Computed values

gaseous AlH(OH)2, name: hydridodihydroxoaluminium by binary-encounter-Bethe (BEB) theory on G0W0 levels//ωB97X-D3(BJ) (remark: not checked against measurements) → 200 eV total electron ionisation (EI) cross-section 5.73 Å², 500 eV total electron ionisation (EI) cross-section 3.46 Å², 1000 eV total electron ionisation (EI) cross-section 2.12 Å²